Simulation summary

Ca-Ir-Pt-Al compound Ca2IrPt3Al4 (P-4m2), Ne_i^{0} defect, 30-atom supercell by OFR2 => density of states within about 0.4 eV of the Fermi energy 0.398 states/eV per atom
vanadium nickel germanide (V2Ni9Ge) (P4/mmm), v_Ni^{0} defect (site 2 of 4), 48-atom supercell by GGA-PBEsol => density of states within about 0.4 eV of the Fermi energy 1.034 states/eV per atom, DOS spin polarization near EF 10.50 %, net spin magnetic moment per cell 2.618 μB, largest single-site spin moment (m_max) 0.228 μB
Ca2LaZn2Ga2 (R-3m), neutral Ga-on-Zn antisite, 28-atom cell by r²SCAN => density of states within about 0.4 eV of the Fermi energy 0.486 states/eV per atom
europium cobalt phosphide (EuCo2P2) (I4/mmm) by GGA-PBEsol => density of states within about 0.4 eV of the Fermi energy 1.523 states/eV per atom, DOS spin polarization near EF 64.81 %, largest single-site spin moment (m_max) 6.583 μB